formula; space group; functional; E_hull [meV/atom]; E_coh [eV atom⁻¹]; mass density [g cm⁻³]; E_form (SOC) [eV atom⁻¹]
RbMgCd₃Sb₃; Pmm2, No. 25; r²SCAN+rVV10; 5; 2.22; 5.48; -0.340